Simulation summary

Compound; Symmetry; Case; Theory; Result
BaCa(CO3)2; P21/m; Tb on Ca's site; r2SCAN with HSE06 band edges; "number of unpaired electrons outside 4f shells in charge state +1 0.00; number of unpaired electrons outside 4f shells in charge state -1 0.00; number of unpaired electrons outside 4f shells in charge state -2 1; number of unpaired electrons outside 4f shells in charge state -3 0.00"
Ti2Mo2Ru (110) surface; #139; Ti2Mo2Ru-terminated, with Ti2Mo2Ru beneath; r²SCAN; work function Φ 4.48 eV
AsTeSe (20-1) surface; #12; Se-terminated, with Te beneath, from the bulk band edges; r2SCAN+rVV10; E_vac − E_CBM 4.29 eV
indium(I) tetrafluoroborate (InBF4); #62; (100) surface, terminated by F (out of BF), with B (out of BF) and 2 F beneath, from the bulk band edges; r²SCAN; valence band maximum below the vacuum level 7.76 eV